InGaZnO4 in a low-density amorphous state at 4.75 g/cm³, O atom (bonded to 2 Ga and 1 Zn; 3.70 Å from the defect) at an O vacancy holding one H (charge +1; as H on metal; the missing O was bonded to 3 In; nearest metals In at 1.9 Å, In at 2.1 Å, In at 2.1 Å, Zn at 3.2 Å and Zn at 3.4 Å)
functional: HSE06 on r2SCAN geometries
remark: such values missed their lab check; a learned potential made the glass
quadrupole coupling C_Q of ¹⁷O: 5.18 MHz